Benchmark for trigonal Te (P3221)

C44: expt.: 31.3 GPa (single crystal, 295 K, sound velocity); 31.4 GPa (trigonal, single crystal); 32.7 GPa (single crystal) | calculated: revPBE+D3(BJ) 58.21 GPa; PET-OMat-S (machine-learned potential) 23.36 GPa; r²SCAN 24.15 GPa; PET-OMat-S+D3(BJ) (machine-learned potential) 37.35 GPa; PBE+D3(BJ) 48.65 GPa; GGA-PBE 31.03 GPa; PET-MAD-S 1.6 (machine-learned potential) 22.85 GPa; GGA-PBEsol 45.77 GPa; LDA 49.12 GPa; PBE+D3 43.31 GPa; AM05 40.73 GPa
Electron mass: expt.: 0.08 m_e (density-of-states) | calculated: r2SCAN+D3(BJ) 0.061 m_e; r²SCAN 0.095 m_e
C33: expt.: 72.2 GPa (trigonal, single crystal); 70 GPa (trigonal, single crystal); 70.8 GPa (single crystal) | calculated: PET-OMat-S (machine-learned potential) 48.73 GPa; PET-OMat-S+D3(BJ) (machine-learned potential) 55.78 GPa; PBE+D3(BJ) 87.06 GPa; revPBE+D3(BJ) 90.06 GPa; PBE+D3 74.92 GPa; GGA-PBE 65.03 GPa; GGA-PBEsol 88.4 GPa; PET-MAD-S 1.6 (machine-learned potential) 45.56 GPa; AM05 71.54 GPa; LDA 89.31 GPa; r²SCAN 60.27 GPa